Task: estimate the r²SCAN result for Si4Ge3C (P3m1).
Answer: volume 18.4 Å³ per atom

Q: What does PBE+D3(BJ) give for NbSnS2Se2 (Pmm2)?
A: The volume is 21.9 Å³ per atom.